cubic Y2O3 (space group Ia-3), Ge on Y's site next to interstitial H, charge +2, C1 symmetry by r2SCAN meta-GGA => H–O bond length at the defect 0.987 Å, d(H···O) from the defect H to the closest acceptor it faces 1.786 Å, net μ_spin 0 μB
quartz-type germania, vacancy–hydrogen complex (V_O–H_i), charge -1, C2 symmetry by RPBE at r2SCAN's lattice (remark: the structure may be metastable in r2SCAN) => H–O bond length at the defect 0.975 Å, d(H···O) from the defect H to the closest acceptor it faces 2.078 Å
hexagonal lanthana, strontium–hydrogen complex (Sr_La–H_i), charge 0, C1 symmetry by RPBE at r2SCAN's lattice => H–O bond length at the defect 0.981 Å, d(H···O) from the defect H to the closest acceptor it faces 2.012 Å
HfO2 (space group Pca21), Ti on Hf's site next to interstitial H, charge 0, C1 symmetry by HSE06 at r2SCAN's lattice => H–O bond length at the defect 0.967 Å, d(H···O) from the defect H to the closest acceptor it faces 2.067 Å